Within HSE06//r2SCAN+rVV10, the removal of one surface atom as SiF4(g) on rearranged form of bare β-Si3N4(0001), after replacing 2.7 N per nm² by 3 F each (1.50 nm² cell) (remark: not checked against measurements; a rebuilt layer, which a real surface needn't reach; an upper bound; this coverage is unstable against its neighbours, or a lower structure was missed) is found to have an energy cost of removal at the easiest site found, with any ligands abstracted from the surface of 5.17 eV.
Within HSE06 on r2SCAN+rVV10 geometries, a free-standing (001) film of 4 cation layers cut from polar orthorhombic (Pca21) HfO2 (polar axis c, with 2 H2O taken up on each face per 26 Å² cell) (remark: not checked against measurements; it may have no barrier to the lower form; sensitive to the arrangement of H; only metastable; the k-mesh can miss a band edge) is found to have an E_vac − E_CBM(bulk) at the positive polar face of -0.96 eV and an EA (bulk band edge, negative polar face) of -0.16 eV.
Within B2GP-PLYP-D3(BJ)//ωB97X-D3(BJ), gaseous AlMe(NEt2) (name: (diethylamido)(methyl)aluminium) (remark: not checked against measurements) is found to have a vertical IE of 6.98 eV, an ionization energy (adiabatic) of 5.73 eV, an E(neutral) − E(anion) with both at the neutral equilibrium geometry of 0.59 eV, an adiabatic electron affinity Eea of 0.94 eV and an E(neutral) − E(anion) at the anion's equilibrium geometry of 1.19 eV.
Within r2SCAN, an In atom (with a share of the trapped electrons; neighbours O at 2.06, 2.13, 2.29 and 2.40 Å; nearest metal In at 2.76 Å; 2.03 Å from the defect) at an O vacancy (charge 0; the missing O was bonded to 4 In; nearest metals In at 2.0 Å, In at 2.1 Å, In at 2.5 Å, In at 2.5 Å and Ga at 3.5 Å) in amorphous InGaZnO4 of low density (5.53 g/cm³) (remark: not checked against measurements; a learned potential made the glass; with the core hole its sign may differ) is found to have an initial-state contribution to the In 1s binding energy shift from the average over In atoms in the defect-free film of 0.37 eV and a change in the atom's initial-state In 1s binding energy on introducing the defect of 0.15 eV.
Within r2SCAN, the Ta_Al defect in ordered Ga0.125Al0.875N (#8) (an ordered alloy, on the 4b site with 4 N neighbours at a mean 1.89 Å) (remark: the spin is unsure) is found to have a no. of unpaired electrons for defect charge +2 of 0.0, a no. of unpaired electrons for defect charge +1 of 1, a no. of unpaired electrons for defect charge 0 of 2, a local magnetic moment on the Ta atom in charge state +1, within its PAW sphere of 0.63 μ_B and a local magnetic moment on the Ta atom in charge state 0, within its PAW sphere of 1.19 μ_B.
A Zn atom (bonded to 4 O; 3.55 Å from the defect) at an O vacancy (charge 0; the missing O was bonded to 1 Ga and 2 Zn; nearest metals Ga at 1.5 Å, Zn at 1.6 Å, Zn at 2.0 Å, Ga at 3.1 Å and Zn at 3.6 Å) in amorphous Ga-Zn-O with Ga:Zn = 1:2 was studied in HSE06 on r2SCAN geometries (remark: such values missed their lab check; a learned potential made the glass), where its QCC C_Q for Zn-67 equals -14.2 MHz.
Ti in place of one Si atom 3.2 Å below the Si-terminated Mo3Si(110) surface was studied in BEEF-vdW on rescaled rev-vdW-DF2 geometries (remark: the same calculation in rev-vdW-DF2 missed its lab check on pure metals), where its energy to replace one silicon atom with titanium using the elemental solids as reservoirs equals 1.07 eV.
Within HSE06, a Si dangling bond (backed by two Si and one O) with As in place of the Si near the interface of HfO2/SiO2 on Si(001) (0.6 Å into the Si from interface 1, the upper (001) face of Si against SiO2) (remark: one site in one model) is found to have a total spin magnetization in charge state -1 of 1 μ_B, an As–Si bond length, the shortest bond of the As atom, in charge state -1 of 2.35 Å, an IAO charge of the As atom, charge state -1 of -0.05 e and a largest Hirshfeld-projected spin on any one atom, an As atom, charge state -1 of 0.63 μ_B.
Within LAK on r2SCAN geometries, an O atom (bonded to 1 In, 1 Ga and 1 Zn; to 1 In, 1 Ga and 2 Zn without the defect; 3.53 Å from the defect) at interstitial H (charge +1; as a hydroxyl; nearest metals Ga at 2.5 Å, Zn at 2.5 Å, Zn at 2.5 Å, Zn at 2.6 Å and Zn at 2.9 Å) in amorphous oxide with a metal composition of In:Ga:Zn = 1:1:4 (remark: such values missed their lab check; a learned potential made the glass; the sign means little, as η is near 1) is found to have an electric quadrupole coupling constant C_Q of the O-17 nucleus of 2.77 MHz.
Within transition-state theory on RPBE with r2SCAN+rVV10's prefactor, a Rh adatom on Mo(110) (remark: the same calculation in r2SCAN+rVV10 missed its lab check on barriers) is found to have a hopping rate per path in the easiest direction at 25 °C of 130 s⁻¹, a hopping rate per path in the easiest direction at 100 °C of 14000 s⁻¹, a hopping rate per path in the easiest direction at 250 °C of 2.9e+06 s⁻¹ and a hopping rate per path in the easiest direction at 400 °C of 5.6e+07 s⁻¹.
the gas-phase fragmentation pathway [CoBr]⁻ → [Br]⁻ + Co was studied in ωB97M-V//ωB97X-D3(BJ) (remark: not checked against measurements; the double hybrid and the other functionals disagree; a ground state's spin is unsure), where its dissociation energy (T = 0 K) equals 1.71 eV.
The etch step (*Ge)2(*SiH)GeH + CH3(g) → (*Ge)2(*SiH)Ge• + CH4(g) (CH3• taking H) on (100)-(2×1) Si0.5Ge0.5 with one H on each dimer atom (1.22 nm² cell) was studied in RPBE//r2SCAN+rVV10 (remark: not checked against measurements; one random arrangement of the alloy), where its adsorption energy before reaction (negative if bound) equals 0.03 eV, its reaction energy from the separated reactants to the separated products equals -1.68 eV, its reaction energy from the separated reactants to the adsorbed products, before desorption equals -1.56 eV and its desorption energy of the gaseous reaction product equals -0.12 eV.
An N atom (bonded to 6 Ti at 2.09 to 2.13 Å; 4.2 Å into the electrode from the electrode's outer plane) in a stack of TiN(001)/a-SiO2/TiN(001) stack with 1.7 extra O atoms per nm² was studied in PBEsol ΔSCF on r2SCAN geometries (remark: atoms' shifts narrowly missed their lab check; one small model of the interface), where its Fermi-level-referenced N 1s binding energy (calibrated with one measured line) equals 397.43 eV, its relative N 1s binding energy (mean line inside the electrode set to zero) equals 0.00 eV, its ΔEB(N 1s, initial state) relative to the electrode interior mean equals 0.00 eV and its final-state contribution to the N 1s core-level shift relative to the mean line inside the electrode equals 0.00 eV.
the aqueous half-reaction [Mn(OH)4(H2O)2]⁻ + e⁻ ⇌ [Mn(OH)4]²⁻ + 2 H2O was studied in ωB97M-V/SMD//B3LYP-D4 with 12 explicit outer waters (remark: the method's mean absolute error on like measurements is 0.19 V), where its standard electrode potential relative to the standard hydrogen electrode (SHE) equals -0.31 V.
a free pair of neutral aluminum and antimony atoms (lowest electronic state found, head-on collision, by centre-of-mass energy) was studied in scalar-relativistic r2SCAN (remark: not checked against measurements), where its distance of closest approach at 1 eV equals 1.927 Å, its distance of closest approach at 3 eV equals 1.803 Å, its distance of closest approach at 10 eV equals 1.584 Å, its distance of closest approach at 30 eV equals 1.317 Å, its distance of closest approach at 100 eV equals 1.020 Å and its distance of closest approach at 300 eV equals 0.786 Å.
the surface reaction MoO(NH3)Cl2(ads) → MoO(NH2)Cl2(ads) + H(ads) on the Mo/N-terminated (001) plane of β-Mo2N was studied in rev-vdW-DF2 (remark: this method missed its lab check), where its barrier height from the adsorbed reactant to the transition state equals 0.69 eV.
the gas-phase dissociation LaCl2(SH)⁺ → LaCl2 + SH⁺ was studied in ωB97M-V//ωB97X-D3(BJ) (remark: not checked against measurements), where its dissociation energy (T = 0 K) equals 5.49 eV.
W self-diffusion along the Σ5 (310)[001] symmetric tilt grain boundary in bcc W was studied in RPBE (remark: the same calculation in r2SCAN missed its lab check), where its v_W migration energy, [001] direction equals 1.54 eV, its v_W migration energy, [1-30] direction equals 1.72 eV, its tungsten self-interstitial migration barrier, [001] direction equals 0.12 eV and its tungsten self-interstitial migration barrier, [1-30] direction equals 0.73 eV.
layered hexagonal (held flat) Zn0.67Mg0.33O with Ga on 12.5% of the cation sites and compensating vacancies on 6.25% of the cation sites (stress-free, one quasi-random Zn23Mg16Ga6O48 cell) was studied in r2SCAN+rVV10 (remark: not checked against measurements), where its a equals 3.431 Å and its lattice parameter c equals 4.301 Å.
the gas-phase reaction WF(OH)5 → WF(OH)4 + OH was studied in a collision-limit estimate on r2SCAN-D4//PBE0-D3(BJ) (remark: not checked against measurements), where its log10 of the upper limit to the high-pressure-limit rate constant (s⁻¹) at 200 °C equals -21.7, its log10 of the upper limit to the high-pressure-limit rate constant (s⁻¹) at 300 °C equals -14.9 and its log10 of the upper limit to the high-pressure-limit rate constant (s⁻¹) at 400 °C equals -10.1.
the gas-phase reaction ZrH4 + H2S → ZrH3(SH) + H2 was studied in PBE0-D3(BJ), where its imaginary frequency of the transition state (absolute value) equals 296 1/cm, its RTS(S-H) for bond breaking equals 1.406 Å, its RTS(Zr-H) for bond breaking equals 1.892 Å, its H···H separation in the TS geometry for the nascent bond equals 1.593 Å and its internuclear distance of the partially formed Zr-S bond in the activated complex equals 2.740 Å.
The reaction C4H9S* → C4H8 + SH* at a full inhibitor layer of butanethiol (bound by BuSH → C4H9S* + ½ H2; 6.1 per nm²) on bare Co(0001) (1.47 nm² cell) was studied in RPBE//r2SCAN+rVV10 (remark: r2SCAN+rVV10 missed its lab check on layers' densities and losses; a higher saddle may lie on the way), where its activation barrier equals 2.48 eV.
Within rev-vdW-DF2, the reaction Ir(CH3CH(CH2)CH3)F5* → Ir(CH3C(CH2)CH3)F5* + H* on Al/Ir-terminated IrAl(110) (remark: this method missed its lab check; a bond is so stretched that an adsorbate may be little more than its pieces) is found to have a barrier height from the adsorbed reactant to the transition state of 0.73 eV.
N on O's site in amorphous In-Ga-Zn oxide (In:Ga:Zn = 1:4:1) (at an O site originally bonded to Ga at 1.83 Å, Ga at 1.87 Å, In at 2.25 Å) was studied in HISS (remark: a learned potential made the glass; not checked against measurements, and a related check on crystals missed; a single hole may be bound too weakly; one site in one model), where its (+/0) charge transition level below the CBM equals 2.28 eV, its (0/-) charge transition level below the CBM equals 1.14 eV, its (+/0) charge transition level above the VBM equals 1.91 eV and its (0/-) charge transition level above the VBM equals 3.04 eV.
Randomly placed interstitial H atoms in Ru (P63/mmc) (12.0 per 100 lattice sites) was studied in PBEsol, where its root-mean-square displacement of atoms from their ideal lattice positions equals 0.04 Å, its largest principal strain against the perfect crystal at equal volume (in any cell, uncertain by up to 2 points) equals 0.1 % and its average number of Ru neighbors per interstitial atom equals 6.
the gas-phase dissociation S(OH)(OiPr) → S(OiPr) + OH was studied in r2SCAN-D4//ωB97X-D3(BJ) (remark: not checked against measurements), where its bond cleavage energy at 0 K equals 2.97 eV.
HfCp(NMe2)3 adsorbed on AlN(0001), with NH2 on three in four of the top Al atoms and NH3 on the rest (coverage 1.00 per nm², intact) was studied in r2SCAN+rVV10 (remark: the slab has an unscreened polarization field), where its shortest adsorbate-surface H···H contact (non-bonded) equals 2.12 Å, its largest change in hafnium-carbon bond length on adsorption equals -0.050 Å, its largest change in hafnium-nitrogen bond length on adsorption equals 0.019 Å and its largest change in carbon-nitrogen bond length on adsorption equals 0.011 Å.
The etch step (*O)2SiF2 + HF(g) → (*O)SiF3 + *OH (HF breaking the Si-O back bond) on amorphous SiO2 with 4.1 OH per nm² (at a site where one Si atom starts bonded to F at 1.58, F at 1.58, O at 1.59, O at 1.61 Å, 1.45 nm² cell) was studied in transition-state theory on ωB97M-V//r2SCAN+rVV10 (remark: r2SCAN+rVV10 missed its lab check on barriers; one patch of a glass that a learned potential made; one site of one small amorphous model; the surface is metastable, as it has a lower form), where its log10 r (r in s⁻¹ per free site) from the gas phase at 1 Torr, 25 °C equals -6.7, its log10 r (r in s⁻¹ per free site) from the gas phase at 1 Torr, 250 °C equals -2.8, its log10 r (r in s⁻¹ per free site) from the gas phase at 1 Torr, 600 °C equals -0.7, its log10 of the surface reaction rate constant in s⁻¹ at 25 °C, from the adsorbed state equals -1.0 and its log10 of the surface reaction rate constant in s⁻¹ at 250 °C, from the adsorbed state equals 4.8.
Within HSE06 on r2SCAN geometries, an O atom (bonded to 3 In and 1 Zn; 3.69 Å from the defect) at an O vacancy (charge +2; the missing O was bonded to 2 In and 2 Zn; nearest metals In at 2.2 Å, In at 2.3 Å, Zn at 2.4 Å, Zn at 2.8 Å and Zn at 3.0 Å) in amorphous oxide with a metal composition of In:Ga:Zn = 3:1:1 (remark: such values missed their lab check; a learned potential made the glass) is found to have an electric quadrupole coupling constant C_Q of the O-17 nucleus of -2.31 MHz.
The initial uptake of MoOCl4 with no inhibitor on pristine Cu(111) compared to a-SiO2 with a surface OH density of 4.1 per nm² (precursor at 10 Pa) was studied in transition-state theory on r2SCAN+rVV10 (no better than guessing on published processes) (remark: this method missed its lab check on sticking probabilities; first steps on ideal surfaces, not a film's selectivity; one patch of a glass that a learned potential made; the slab has a lower form; this approach missed its lab check on selectivity; uptake on Cu(111) may be too high), where its decadic logarithm of the uptake rate ratio r(Cu(111))/r(SiO2) at 250 °C equals 1.2, its decadic logarithm of the uptake rate ratio r(Cu(111))/r(SiO2) at 400 °C equals 1.8 and its decadic logarithm of the uptake rate ratio r(Cu(111))/r(SiO2) at 550 °C equals 2.3.
wurtzite Al0.75Sc0.25N in which Zn replaces 12.5% of the cations and 4.17% of the N sites are left vacant for charge compensation (stress-free, one quasi-random Al30Sc12Zn6N46 cell, single domain) was studied in PBEsol (remark: not checked against measurements), where its piezoelectric stress coefficient e33 equals 2.54 C m⁻², its piezoelectric stress coefficient e31 equals -0.58 C m⁻², its piezoelectric stress coefficient e15 equals -0.25 C m⁻² and its substrate-clamped piezoelectric coefficient (e31,f) equals -2.18 C m⁻².
the reaction AlH(NH2)2(g) → Al(NH2)2(g) + H(g) was studied in PBE0-D3(BJ)//ωB97X-D3(BJ) (remark: not checked against measurements), where its bond cleavage energy at 0 K equals 3.51 eV.